DFT results

crystal  space group  theory  result
RhSnRuO6  No. 102  HSE  calculated band-gap energy 1.20 eV
Sr2Pb2CuFeO6  No. 30  r2SCAN+U  distance between the nearest copper and oxygen atoms 1.84 Å; distance between the nearest iron and oxygen atoms 1.95 Å; distance between the nearest lead and oxygen atoms 2.16 Å; distance between the nearest strontium and oxygen atoms 2.60 Å
AgSn5  No. 65  r²SCAN  ρλ product along the least favorable axis 12.3 ×10⁻¹⁶ Ω m²
Y4Rh7Bi6  Im-3m  r²SCAN  calculated band-gap energy (incl. SOC) 0.00 eV
Zn3FeCr8Se16  No. 160  r²SCAN  average electron effective mass 1.10 mₑ
Nb5S8  C2/m  r2SCAN+rVV10  Drude plasma frequency 1.69 eV; Fermi velocity vF (rms) 2.79 ×10⁵ m/s; λ × ρ0 51.1 ×10⁻¹⁶ Ω m²; lowest free-carrier plasma energy 1.16 eV; max. plasma freq. 2.22 eV; resistivity–mean free path product along the best axis 30.4 ×10⁻¹⁶ Ω m²
NbVGa  No. 74  r²SCAN  ρλ product along the least favorable axis 19.7 ×10⁻¹⁶ Ω m²
C12H22Si2  P21/c  r2SCAN+rVV10 shifted to the HSE06 gap  long-wavelength index of refraction 1.66; high-frequency dielectric constant 2.75; real refractive index (589 nm) 1.69; birefringence in the long-wavelength limit 0.044; birefringence at 589 nm 0.047; Abbe no. 32
BaIn4Se7  No. 31  r2SCAN+rVV10  principal component of the electric field gradient at the barium site 3.44 ×10²¹ V/m²; asymmetry parameter η of the Ba EFG tensor 0.86; Ba quadrupolar coupling constant CQ (absolute value) 19.6 MHz; position of the highest-frequency peak in the barium NQR spectrum 10.9 MHz
Ta10Ga6B  P-31m  r²SCAN  Fermi-level density of states g(EF) in the presence of SOC 0.53 per eV per atom
V3MnRh4  No. 26  r²SCAN  formation energy -0.43 eV atom⁻¹
TaPdAu  No. 44  r²SCAN  mean atoms-in-molecules (AIM) charge on Ta 1.37 e; mean atoms-in-molecules (AIM) charge on Pd -0.56 e; mean atoms-in-molecules (AIM) charge on Au -0.81 e